Computed values

B2GP-PLYP-D3(BJ)//ωB97X-D3(BJ) predicts that the gas-phase dissociation WPhCl5 → WCl5 + Ph (remark: not checked against measurements) has a D_0 of 1.82 eV. dielectric-dependent range-separated hybrid r2SCAN gives Cl_Se defect in a free-standing 2H-WSe2 monolayer a stable charge state at midgap Fermi level of 1 e, a largest stable q (signed) of 1 e and a minimum stable charge state of -1 e. HSE06 gives isolated Se adatom on an unsupported hBN monolayer a stable charge state at midgap Fermi level of 0.00 e, a largest stable q (signed) of 0.00 e and a minimum stable charge state of -1 e. PBEsol + non-self-consistent spin-orbit coupling on rescaled r2SCAN geometries predicts that a free-standing 1.29 nm diameter [110] nanowire of NbAs (I4_1md) (36-atom Nb18As18 repeat unit) (remark: partly reconstructed from the ideal cut) has a g(EF), electronic density of states per atom at the Fermi level of 0.502 states/(eV atom). r2SCAN+rVV10 gives a rearranged form of bare β-Ga2O3(010), after replacing 0.7 O per nm² by 2 Cl each (1.37 nm² cell) (remark: a rebuilt layer, which a real surface needn't reach; from a provisional projection) a mean ICOHP of the intact Ga–O back bonds before modification, for surface Ga bonded to 1 Cl of the added atoms of -4.53 eV and a ⟨ICOHP⟩ of intact Ga–O backbonds, after modification, surface Ga with 1 added Cl of -5.42 eV. binary-encounter-Bethe (BEB) theory on Hartree-Fock orbitals with an ωB97M-V threshold gives gaseous SiFClBr (name: bromochlorofluorosilyl radical) (remark: not checked against measurements) a total electron ionization cross section at 70 eV of 10.1 Å², a total electron ionization cross section at 100 eV of 9.76 Å², a total electron ionization cross section at 200 eV of 7.68 Å², a total electron ionization cross section at 500 eV of 4.49 Å² and a total electron ionization cross section at 1000 eV of 2.72 Å². r2SCAN+rVV10//rev-vdW-DF2 gives the reaction of adsorbed Zn(C2H5) with adsorbed RuOF4 to form adsorbed Zn(C2H5)F and RuOF3 on Ru(0001) (remark: the same calculation in rev-vdW-DF2 missed its lab check; a lower minimum lies just before the saddle) an energy barrier measured from the isolated adsorbed reactants of 0.17 eV. HSE06 on r2SCAN geometries predicts that interstitial F at the 30° Shockley partial in Si (Fd-3m) (Burgers vector 1/6⟨112⟩, line along ⟨110⟩, glide plane (111), core structure: glide set, with its core atoms paired along the line, one defect per 15.4 Å of line) (remark: not checked against measurements) has a most stable charge state at the dislocation core with the Fermi level at mid-gap of -1 e, a stable q (bulk site, EF − EV = Eg/2) of 1 e, a Fermi level above the bulk VBM at which the defect at the core changes between charge states +1 and -1 of 0.57 eV and a (+1/-1) transition level above the bulk valence band maximum for the defect in bulk material of 0.83 eV. ωB97M-V//PBE0-D3(BJ) gives the gas-phase reaction cyclo[CH2CH2CH2CH2CH2CH2CHCH] → cyclo[CH2CH2CH2CHCH2CH2CHCH] + H (remark: not checked against measurements) a reaction enthalpy at 298 K of 384.5 kJ mol⁻¹. RPBE predicts that Al on Ti's site paired with one Ti vacancy in Al2Ti (Cmmm) (axes labelled so that a is shorter than b) (remark: the same calculation in r2SCAN missed its lab check on diffusion in compounds; uses lower magnetic states in which it wasn't relaxed) has an effective energy of formation of the defect at 300 °C, stoichiometric crystal of 2.18 eV. ωB97M-V//r2SCAN+rVV10 gives the etch step (*O)SiF3 + HF(g) + HF(g) → *OH + HF(g) + SiF4(g) (HF breaking the last Si-O back bond, with a second HF as the proton's relay; once the site has reacted with 2 HF) on amorphous SiO2 with an OH coverage of 4.1 nm⁻² (Si site with initial d(Si–F) = 1.56, 1.57, 1.57 Å and d(Si–O) = 1.60 Å, 1.45 nm² supercell) (remark: not checked against measurements; one patch of a glass that a learned potential made; one site of one small amorphous model; the surface is metastable, as it has a lower form) a ΔEco-ads of the two molecules prior to reaction (negative means binding) of -0.93 eV, an energy of reaction between the separated reactants and the separated products of 0.02 eV, an overall reaction energy at the most favorable site found, separated reactants to separated products of -0.16 eV and a final-state energy before desorption, relative to the separated reactants of -0.75 eV. binary-encounter-Bethe (BEB) theory on Hartree-Fock orbitals with an ωB97M-V threshold predicts that gaseous SbI2 (name: antimony diiodide) (remark: not checked against measurements) has a total electron ionization cross section at 50 eV of 15.3 Å², a total electron ionization cross section at 70 eV of 14.8 Å², a total electron ionization cross section at 100 eV of 13.3 Å², a total electron ionization cross section at 200 eV of 9.50 Å², a total electron ionization cross section at 500 eV of 5.13 Å² and a total electron ionization cross section at 1000 eV of 3.00 Å². r2SCAN+rVV10 predicts that an unsupported (001) nanosheet comprising 4 cationic layers of antipolar Pbca-HfO2 (hkl relative to a 10.0 Å × 5.2 Å × 5.0 Å cell, unpassivated) (remark: not checked against measurements) has a ⟨d_bond⟩ in cation layer 1 from the surface (both faces averaged) of 2.060 angstrom and a ⟨d_bond⟩ in cation layer 2 from the surface (both faces averaged) of 2.130 angstrom. RPBE at r2SCAN's lattice gives N on O's site next to interstitial H in bixbyite In2O3 (Ia-3) (charge 0, C1 symmetry, local vibrational mode: the 2nd highest of 4, a bend or wag of H across its bond to N) a ν_harm of 995 cm⁻¹. B2GP-PLYP-D3(BJ)//ωB97X-D3(BJ) gives gaseous MgH(OiPr) (name: hydrido(isopropoxo)magnesium) (remark: not checked against measurements) a vertical IP of 9.46 eV, an adiabatic ionization energy (AIE) of 8.91 eV, an adiabatic electron affinity Eea of 0.20 eV and a vertical detachment energy of the anion of 0.80 eV. HISS + transition-state theory with a kT/h prefactor gives missing O atom near the interface of amorphous HfO2 with amorphous InGa3Zn2O8 (2.6 Å into the amorphous InGa3Zn2O8 from interface 2, total charge +2, reaction: H in the O vacancy + H on a nearby anion → the vacancy + H2) (remark: one path at one site in one model; the reactants have a lower arrangement; not checked against measurements) a log₁₀ of the forward reaction rate (s⁻¹) including zero-point energy at 125 °C of 6.8 and a log₁₀ of the forward reaction rate (s⁻¹) including zero-point energy at 400 °C of 9.6.